compound  symmetry  case  theory  remark  result
monoclinic HfO2  P21/c  Sn on Hf's site next to interstitial Cu, charge +2, spin 1/2, about C1 symmetry, nucleus: Hf with 7 O at 2.05 to 2.21 Å, 2.96 Å from the atom with the most spin  PBEsol on HSE06 geometries  -  spin density integrated over the atom's Voronoi cell -0.002 electrons
4H-SiC  P63mc  C on Si's site next to Sc on Si's site, 4H polytype, charge 0, spin 1/2, on the hexagonal site of Si and the quasi-cubic site of Si, about Cs symmetry, nucleus: Si with 4 C at 1.84 to 1.88 Å, 1.86 Å from the atom with the most spin, mean of 2 alike  r2SCAN on HSE06 geometries  -  spin density integrated over the atom's Voronoi cell 0.006 electrons
zinc-blende GaP  -  O_P-Te_P associate, charge +1, spin 1/2, about C1 symmetry, nucleus: Ga with 4 P at 2.36 Å, 3.87 Å from the atom with the most spin, the higher in isotropic coupling's size of 2 such  PBEsol on HSE06 geometries  this charge is never the stable one  spin density integrated over the atom's Voronoi cell 0.021 electrons
HfZrO₄  No. 7  Sc_Hf-Sc_Hf associate, polar orthorhombic phase, Hf and Zr in alternate (001) planes, charge -1, spin 1/2, about C1 symmetry, nucleus: Hf with 7 O at 2.03 to 2.28 Å, 4.67 Å from the atom with the most spin  hybrid DFT (HSE06)  this charge is never the stable one  spin density integrated over the atom's Voronoi cell 0.001 electrons; integrated p spin density inside the atomic PAW sphere 0.001 electrons
rutile TiO₂  -  Fe_Ti, charge -1, spin 5/2, about D2h symmetry, nucleus: Fe with 6 O at 2.00 to 2.02 Å, part of the defect and with the most spin  PBEsol on HSE06 geometries  -  spin density integrated over the atom's Voronoi cell 3.947 electrons
hexagonal La₂O₃  -  N_O-N_O associate, charge +1, spin 1/2, on the O site with 6 La at a mean 2.73 Å and the O site with 4 La at a mean 2.39 Å, about Cs symmetry, nucleus: La with 6 O at 2.33 to 2.86 Å and 2 N at 2.50 to 2.94 Å, 2.94 Å from the atom with the most spin  r2SCAN on HSE06 geometries  this charge is never the stable one  spin density integrated over the atom's Voronoi cell 0.044 electrons
diamond-cubic Ge  No. 227  Va_Ge-Fᵢ associate, at the measured lattice, charge 0, spin 1/2, about Cs symmetry, nucleus: Ge with 3 Ge at 2.46 to 2.57 Å and 1 F at 2.82 Å, 3.75 Å from the atom with the most spin, mean of 2 alike  r2SCAN on HSE06 geometries  sensitive to the k-mesh  spin density integrated over the atom's Voronoi cell 0.012 electrons
cubic Y₂O₃  No. 206  Al_Y-Al_Y associate, charge -1, spin 1/2, on the Y site with 6 O at a mean 2.28 Å and the Y site with 6 O at a mean 2.28 Å, about C1 symmetry, nucleus: Y with 6 O at 2.21 to 2.41 Å, with the most spin  hybrid DFT (HSE06)  -  spin density integrated over the atom's Voronoi cell 0.198 electrons; s-orbital spin population in the atom's PAW sphere 0.011 electrons; integrated p spin density inside the atomic PAW sphere 0.032 electrons; d contribution to the site's PAW-sphere spin magnetisation 0.084 electrons; f-projected spin magnetization within the atom's PAW sphere 0.004 electrons
wurtzite GaN  -  Sc_Ga-Nᵢ associate, charge +2, spin 1/2, about Cs symmetry, nucleus: Sc with 6 N at 2.02 to 2.40 Å, part of the defect, 2.36 Å from the atom with the most spin  DD-PBE0 on HSE06 geometries  -  spin density integrated over the atom's Voronoi cell 0.023 electrons
diamond cubic Si  No. 227  Sn_Si-Coᵢ associate, charge +1, spin 1, about C2v symmetry, nucleus: Si with 4 Si at 2.35 to 2.36 Å, 4.48 Å from the atom with the most spin, mean of 2 alike  hybrid DFT (HSE06)  -  spin density integrated over the atom's Voronoi cell 0.005 electrons; s-orbital spin population in the atom's PAW sphere 0.001 electrons; integrated p spin density inside the atomic PAW sphere 0.002 electrons
wurtzite AlN  P63mc  Si on Al's site next to interstitial N, charge +1, spin 1/2, about Cs symmetry, nucleus: Si with 4 N at 1.70 to 1.76 Å, part of the defect, 1.7 Å from the atom with the most spin  hybrid DFT (HSE06)  -  spin density integrated over the atom's Voronoi cell 0.014 electrons; s-orbital spin population in the atom's PAW sphere -0.002 electrons; integrated p spin density inside the atomic PAW sphere -0.004 electrons; d contribution to the site's PAW-sphere spin magnetisation 0.010 electrons
zircon-type ZrSiO₄  -  Y_Zr-Va_O associate, charge 0, spin 1/2, about Cs symmetry, nucleus: Si with 3 O at 1.61 to 1.62 Å, with the most spin  PBEsol on HSE06 geometries  this charge is never the stable one  spin density integrated over the atom's Voronoi cell 0.507 electrons
sapphire (Al₂O₃)  -  Ca_Al-Hf_Al associate, charge +2, spin 1, about C1 symmetry, nucleus: Hf with 6 O at 2.00 to 2.08 Å, part of the defect, 5.36 Å from the atom with the most spin  DD-PBE0 on HSE06 geometries  -  spin density integrated over the atom's Voronoi cell 0.000 electrons
monoclinic ZrO₂  No. 14  Sn_Zr, charge -1, spin 1/2, about C1 symmetry, nucleus: Sn with 6 O at 2.07 to 2.37 Å, part of the defect and with the most spin  r2SCAN on HSE06 geometries  this charge is never the stable one  spin density integrated over the atom's Voronoi cell 0.376 electrons